## neutral He atom interacting with a neutral I atom in vacuum, lowest-lying state found, classical elastic scattering, repulsive part of the interaction, vs. relative kinetic energy
scalar-relativistic ωB97M-V results
remark: not checked against measurements
transport cross section at 100 eV: 1.91 Å²
transport cross section at 300 eV: 0.958 Å²
transport cross section at 1000 eV: 0.378 Å²
transport cross section at 3000 eV: 0.141 Å²

## neutral Ag atom interacting with a neutral Te atom in vacuum, lowest-lying state found, classical elastic scattering, repulsive part of the interaction, vs. relative kinetic energy
scalar-relativistic LDA results
remark: not checked against measurements
transport cross section at 100 eV: 5.32 Å²
transport cross section at 300 eV: 3.53 Å²
transport cross section at 1000 eV: 2.00 Å²
transport cross section at 3000 eV: 1.09 Å²

## neutral Ne atom interacting with a neutral Al atom in vacuum, lowest-lying state found, classical elastic scattering, repulsive part of the interaction, vs. relative kinetic energy
scalar-relativistic Hartree-Fock results
remark: not checked against measurements
transport cross section at 100 eV: 2.23 Å²
transport cross section at 300 eV: 1.24 Å²
transport cross section at 1000 eV: 0.493 Å²
transport cross section at 3000 eV: 0.197 Å²

## neutral H atom interacting with a neutral Cl atom in vacuum, lowest-lying state found, classical elastic scattering, repulsive part of the interaction, vs. relative kinetic energy
scalar-relativistic PBE0 results
remark: not checked against measurements
transport cross section at 100 eV: 0.732 Å²
transport cross section at 300 eV: 0.299 Å²
transport cross section at 1000 eV: 0.0834 Å²
transport cross section at 3000 eV: 0.0216 Å²

## an isolated pair of neutral Be and Bi atoms, lowest electronic state found, classical scattering by the repulsive part of the potential, by centre-of-mass energy
scalar-relativistic ωB97M-V results
remark: not checked against measurements
transport cross section at 100 eV: 2.80 Å²
transport cross section at 300 eV: 1.55 Å²
transport cross section at 1000 eV: 0.713 Å²
transport cross section at 3000 eV: 0.309 Å²

## neutral Al atom interacting with a neutral Ga atom in vacuum, lowest-lying state found, classical elastic scattering, repulsive part of the interaction, vs. relative kinetic energy
scalar-relativistic Hartree-Fock results
remark: not checked against measurements
transport cross section at 100 eV: 3.05 Å²
transport cross section at 300 eV: 1.79 Å²
transport cross section at 1000 eV: 0.885 Å²
transport cross section at 3000 eV: 0.407 Å²

## an isolated pair of neutral Si and Mo atoms, lowest electronic state found, classical scattering by the repulsive part of the potential, by centre-of-mass energy
scalar-relativistic MP2 results
remark: not checked against measurements; less sure, as one determinant describes the pair poorly
transport cross section at 100 eV: 3.74 Å²
transport cross section at 300 eV: 2.25 Å²
transport cross section at 1000 eV: 1.10 Å²
transport cross section at 3000 eV: 0.525 Å²

## an isolated pair of neutral Zr and In atoms, lowest electronic state found, classical scattering by the repulsive part of the potential, by centre-of-mass energy
scalar-relativistic LDA results
remark: not checked against measurements
transport cross section at 100 eV: 5.17 Å²
transport cross section at 300 eV: 3.23 Å²
transport cross section at 1000 eV: 1.83 Å²
transport cross section at 3000 eV: 0.979 Å²

## neutral Na atom interacting with a neutral Fe atom in vacuum, lowest-lying state found, classical elastic scattering, repulsive part of the interaction, vs. relative kinetic energy
scalar-relativistic ωB97M-V results
remark: not checked against measurements
transport cross section at 100 eV: 2.75 Å²
transport cross section at 300 eV: 1.52 Å²
transport cross section at 1000 eV: 0.705 Å²
transport cross section at 3000 eV: 0.325 Å²

## neutral Mg atom interacting with a neutral Ba atom in vacuum, lowest-lying state found, classical elastic scattering, repulsive part of the interaction, vs. relative kinetic energy
scalar-relativistic r2SCAN results
remark: not checked against measurements
transport cross section at 100 eV: 4.38 Å²
transport cross section at 300 eV: 2.39 Å²
transport cross section at 1000 eV: 1.19 Å²
transport cross section at 3000 eV: 0.557 Å²

## an isolated pair of neutral Ti and V atoms, lowest electronic state found, classical scattering by the repulsive part of the potential, by centre-of-mass energy
scalar-relativistic ωB97M-V results
remark: not checked against measurements
transport cross section at 100 eV: 2.94 Å²
transport cross section at 300 eV: 1.80 Å²
transport cross section at 1000 eV: 0.974 Å²
transport cross section at 3000 eV: 0.468 Å²

## neutral Ni atom interacting with a neutral Os atom in vacuum, lowest-lying state found, classical elastic scattering, repulsive part of the interaction, vs. relative kinetic energy
scalar-relativistic LDA results
remark: not checked against measurements
transport cross section at 100 eV: 4.00 Å²
transport cross section at 300 eV: 2.67 Å²
transport cross section at 1000 eV: 1.58 Å²
transport cross section at 3000 eV: 0.893 Å²